First-principles data

- monoclinic ordered Al₁.₅Ga₀.₅PBi in C2, monoclinic: HSE06 hybrid DFT mean bond length at the Al site for 2-fold coordination 2.395 Å, mean bond length at the Ga site for 2-fold coordination 2.407 Å
- monoclinic ordered Cr₂Al₀.₅In₀.₅B₂ in C2/m, monoclinic: r2SCAN meta-GGA mean bond length at the Al site for 2-fold coordination 2.358 Å, mean bond length at the In site for 2-fold coordination 2.440 Å